Formula; Symmetry; Theory; Energy of formation [eV/atom]
Ga₄Al₂P₃N₃; Pm; DFT (PBEsol); -0.5